Simulation summary

NbPSe (Immm, No. 71) by r2SCAN meta-GGA -> formation energy -0.83 eV atom⁻¹
ordered Al<sub>0.5</sub>In<sub>0.5</sub>As<sub>0.25</sub>Sb<sub>0.75</sub> (Amm2, No. 38) by DFT (PBEsol) -> highest Γ-point phonon frequency of the simulation cell 315.2 cm^-1, formation energy referenced to the Amm2 phases of Al<sub>4</sub>AsSb<sub>3</sub> and In<sub>4</sub>AsSb<sub>3</sub> 7.055 meV/atom
elpasolite InNaCs<sub>2</sub>Cl<sub>6</sub>(110) surface, 14.8-Å-thick slab by r2SCAN meta-GGA -> mean nearest-neighbor separation 2.757 Å, z<sub>max</sub> − z<sub>min</sub> of the slab's atomic positions 14.61 Å, minimum nearest-neighbour distance 2.434 Å
ordered Mg<sub>0.25</sub>Zn<sub>0.75</sub>O(010) surface (Cm, No. 8), 8.1-Å-thick slab by rigid-ion Morse (force field) -> surface energy γ 1.27 J/m²
ordered Si<sub>0.5</sub>Ge<sub>0.5</sub>(010) surface (Pmm2, No. 25), H-terminated 21.8 Å slab by rVV10 -> EA 3.81 eV
Ga<sub>3</sub>P<sub>2</sub>As (P-4m2, No. 115) by DFT (PBEsol) -> cell parameter a 3.897 Å, unit-cell parameter c 16.52 Å
ordered In<sub>0.5</sub>Al<sub>0.5</sub>P (P3m1, No. 156), Pb-on-In substitution, 25% Pb-doped by DFT (PBEsol) -> cell parameter a 4.016 Å, unit-cell parameter c 6.673 Å, average bond length at the dopant site (4 nearest neighbors) 2.655 Å, volume change per atom 2.204 %
B2 YMg(110) surface, 10.8-Å-thick slab by DFT-LDA -> surface energy γ 1.09 J/m²
PbSe (Cmcm, No. 63) by rev-vdW-DF2 -> cell parameter a 4.284 Å, length of lattice vector b 12.01 Å, unit-cell parameter c 4.467 Å, ρ 8.272 g/cm^3, mean nearest-neighbor separation 2.840 Å, avg. interlayer spacing 6.002 Å; vs expt.: PbSe (clausthalite, cubic, Fm-3m): density 8.1 g/cm³ (single crystal)
ordered YTa<sub>0.5</sub>Nb<sub>0.5</sub>O<sub>4</sub> (C2, No. 5), neutral O vacancy (site 2 of 4), 24-atom supercell, elemental reference states by DFT (PBE) -> defect formation enthalpy ΔH<sub>f</sub> 5.71 eV
Cr<sub>2</sub>Nb<sub>2</sub>CN(110) surface (P4mm, No. 99), 8.6-Å-thick slab by r2SCAN meta-GGA (remark: doubtful) -> surface energy γ 2.04 J/m²
β1-NiZn (P4/mmm), (110) surface, 11.3 Å film by DFT (PBEsol) -> mean nearest-neighbor separation 2.453 Å, z<sub>max</sub> − z<sub>min</sub> of the slab's atomic positions 9.611 Å, minimum nearest-neighbour distance 2.403 Å
MoSeTe (P2<sub>1</sub>/m, No. 11), sheet, 1-layer by DFT-LDA -> work function Φ 4.94 eV
Zn<sub>2</sub>BeS<sub>2</sub>Te(010) surface (Imm2, No. 44), 5.9-Å-thick slab by PBE+D3(BJ) -> EA 3.94 eV
Ba<sub>2</sub>OS(11-20) surface (R-3m, No. 166), 8.3-Å-thick slab by WC (remark: doubtful: it includes the strain energy of another functional's geometry) -> surface energy γ 0.44 J/m²
RuO2 (P42/mnm), F substituting for O, 25% F by DFT (PBEsol) -> D(E) averaged from about 0.4 eV below to about 0.4 eV above E<sub>F</sub> 0.512 states/eV per atom
Hf2S3O (P21), (001) surface, 6.6 Å film by DFT (PBE) -> EA 4.25 eV
K4ZnP2 (R-3m), (11-20) surface, 5.7 Å film by HSE06 hybrid DFT -> theoretical direct band gap 0.975 eV
MgO(110) surface, 9.0-Å-thick slab by DFT (PBE) -> surface energy γ 2.16 J/m²; vs expt.: MgO (Fm-3m): mean surface energy 1.2 J/m² (approximate)
Ta<sub>3</sub>Hf<sub>2</sub>C<sub>5</sub> (Immm, No. 71) by DFT (PBEsol) -> bulk elastic modulus 306 GPa
ordered Sc<sub>0.8</sub>Al<sub>0.2</sub>N (R-3m, No. 166) by r2SCAN meta-GGA -> theoretical energy band gap 0.54 eV
O3-CrKS<sub>2</sub>, Sr-on-K substitution, 25% Sr-doped by DFT (PBEsol) (remark: doubtful: the moment doesn't fit the electron count, so bands are partly filled on this k-mesh) -> total spin moment m<sub>s</sub> of the cell 11.98 Bohr magnetons, max. atomic spin moment m<sub>s</sub> 2.913 Bohr magnetons
InCuTe<sub>2</sub>(010) surface (C2/m, No. 12), 8.3-Å-thick slab by DFT (PBE) -> surface energy γ 0.28 J/m²
Hf2TiC3 (P-3m1), (10-10) surface, 11.1 Å film by r2SCAN meta-GGA -> work function Φ 3.59 eV